Computed values

La2CrNiO6 (space group #148)
functional: PET-OMat-S (machine-learned potential)
Hill-averaged shear modulus GH: 65.00 GPa
VRH Young's modulus: 170.9 GPa
elastic stiffness coefficient c11: 260.2 GPa
elastic stiffness coefficient c12: 118.3 GPa
elastic stiffness coefficient c13: 95.66 GPa
elastic stiffness coefficient c33: 246.9 GPa